crystal; symmetry; method; remark; result
fluorite-type nickel disilicide; -; CHGNet 0.3.0 (machine-learned potential); -; "elastic constant C11 94.52 GPa; elastic constant C12 115.7 GPa; elastic constant C44 -88.15 GPa"
silver; I4/mmm; EAM (force field); doubtful: the cell is unstable against strain in DFT; "elastic constant C11 97.82 GPa; elastic constant C12 114.7 GPa; elastic constant C13 91.71 GPa; elastic constant C33 105.7 GPa; elastic constant C44 43.21 GPa"